compound  space group  system  functional  remark  energy of substitution [eV]
HfTaB4  P6/mmm  Zr substituting for Hf, 1 in 4  AM05  doubtful: it includes the strain energy of another functional's geometry  0.0
NbTe3  -  Zr replacing Nb in a sheet, 1/8 substitution  GGA-PBEsol  -  -1.0
F5KN2O2S  P2_1/m  P replacing S, 1/4 substitution  HSE06+D3(BJ)  -  -4.4
Au3FrSe2  P-3m1  Mg replacing Au, 1/18 substitution  r²SCAN  -  0.1